First-principles data

At the r2SCAN level, Sn at the Σ3 (112)[1$\bar{1}$0] symmetric tilt grain boundary of bcc W (preferred segregation site, areal solute density 1/0.74 nm⁻²) shows a distance from the Sn solute to the nearest W atom of 2.75 Å, a net atomic charge of the Sn solute (Bader) of -0.08 e and a Voronoi atomic volume of segregated Sn of 17.0 Å^3.